An O atom (bonded to 4 Ga; 3.82 Å from the defect) at interstitial H (charge +1; as a hydroxyl; nearest metals Ga at 2.3 Å, Ga at 2.5 Å, In at 2.5 Å, Ga at 2.6 Å and Ga at 3.0 Å) in indium gallium oxide (amorphous, 1 In per 5 Ga) was studied in r²SCAN (remark: not checked against measurements; a learned potential made the glass; without the cell's charged background, about 0.2 eV higher per unit of positive charge; with the core hole its sign may differ), where its initial-state O 1s core-level shift (CLS) from the mean O binding energy in the defect-free film equals 0.07 eV and its O 1s BE shift (initial state only, same atom, defective minus pristine) equals 0.04 eV.